Simulation summary

PBE0 gives Ti on Hf's site next to interstitial N in monoclinic HfO2 (P21/c) (remark: Ti_Hf–N_i(-3) can rearrange into a lower defect; Ti_Hf–N_i can rearrange into a lower defect; N_i(-3) can rearrange into a lower defect; the host may rearrange around N_i(-3); N_i can rearrange into a lower defect) a binding energy of the complex for Ti_Hf⁰ + Nᵢ⁻³ -> (Ti_Hf-Nᵢ)⁻³ (positive means attraction) of 0.72 eV.